[r2SCAN+rVV10] Ag2CrGaF8 (Cmmm): net moment = 0.25 μB per atom
[HISS] Fe3Al2B2(110) surface (Cmmm), 5.7 Å thin film: net moment = 0.93 μB per atom
[PBEsol] CaMnAsH (P4/nmm): net moment = 0.42 μB per atom
[PBEsol] Tl2ReCl6(111) surface (Fm-3m), 5.6 Å thin film (remark: not the ground state): net moment = 0.33 μB per atom
[MGGAC] VSnGe (P3_212): net moment = 0.33 μB per atom
[HSE06] YMnGe(100) surface (P4/nmm), 11.8 Å thin film: net moment = 1.09 μB per atom
[r2SCAN+rVV10] Nb2VS6 (Cm): net moment = 0.31 μB per atom
[HSE06] Mn2Pt6Ni (Fmmm) (remark: not the ground state): net moment = 1.20 μB per atom
[HSE06] M-TbTaO4: net moment = 1.00 μB per atom
[HSE12s] MgVO3 (Cmcm): net moment = 0.20 μB per atom
[HISS] TlFeBr3(010) surface (Pnma), 7.6 Å thin film: net moment = 0.80 μB per atom
[PBEsol] BaCuCrAs2(100) surface (I-4m2), 4.1 Å thin film: net moment = 0.60 μB per atom
[PBEsol] FePt2Ni2 (R3m), (11-20) surface, 5.3 Å film: net moment = 1.00 μB per atom
[HSE06] MnRhTe, (110) film, about 11 Å thick (on the ordered crystal's own axes), with Fe for the outermost Mn: net moment = 1.47 μB per atom
[HSE06] VSn2, (0001) film, around 7 angstroms thick, outermost tin swapped out for germanium (remark: doubtful: the run may have ended in a false, metastable or unconverged electronic or spin state): net moment = 0.96 μB per atom
[LDA] Mn2Co2Ni5 (C2/m): net moment = 1.32 μB per atom
[LDA] CdCl2-type CoCl2, sheet, 3-layer slab: net moment = 1.00 μB per atom
[LDA] DyTlSe2 (R-3m): net moment = 1.25 μB per atom
[r2SCAN] PtCo3 (Fmmm): net moment = 1.56 μB per atom
[HISS] HfMnIrRh(110) surface (F-43m), 6.6 Å thin film: net moment = 1.21 μB per atom
[PBEsol] CoNiCu3, (11-20) film, around 7 angstroms thick, outermost cobalt swapped out for ruthenium: net moment = 0.30 μB per atom
[HISS] VOBr2 (Immm), sheet, 2 layers: net moment = 0.25 μB per atom
[LDA] SrCuCl4 (I4/mcm): net moment = 0.11 μB per atom
[BEEF-vdW] MnAu8Cu2, (110) film, film thickness ~8 Å, plane indexed on the ordered lattice, Hg replacing the outermost Au atoms: net moment = 0.39 μB per atom
[HISS] CoPt5(10-10) surface (P-62m), 16.4 Å thin film: net moment = 0.83 μB per atom
[r2SCAN] Pd5Au7, (100) film, ~13 Å thick ({10-12} of the parent hexagonal lattice), outermost Au replaced by Ni: net moment = 0.12 μB per atom
[BEEF-vdW] Nb2VSe4 (C2/m), (010) surface, 8.6 Å film (remark: not the ground state): net moment = 0.40 μB per atom
[WC] MnPbTeO6 (P312) (remark: not the ground state): net moment = 0.33 μB per atom
[r2SCAN+rVV10] MnSe2O5 (C2/c): net moment = 0.62 μB per atom
[r2SCAN] MoFePtNi(100) surface (I-4m2), 3.6 Å thin film (remark: doubtful): net moment = 0.69 μB per atom
[HSE06+D3(BJ)] TiV2Se6 (C2/m), sheet, 1 layer (remark: doubtful: the cells may be in different spin or electronic states, so their differences needn't come from the stated change): net moment = 0.29 μB per atom
[HSE06] Rb2CrCl4 (I4/mmm), (100) surface, 9.9 Å film: net moment = 0.57 μB per atom